Calculated properties

formula, space group, theory, ΔHf [eV/atom]
FeIr2Rh, "I-4m2, #119", PET-OMat-S (machine-learned potential), -0.07
orthorhombic LaO3Y, -, PBEsol, -3.54